DFT results

Q: What does Stillinger-Weber (force field) give for monoclinic CdZn₂HgSe₃Te in Cm?
A: The V/N is 27 A^3/atom.

Q: What does PET-MAD-S 1.6 (machine-learned potential) give for La3Y3Bi3Te2Se in Cm (at 1 GPa)?
A: The V/N is 31 A^3/atom.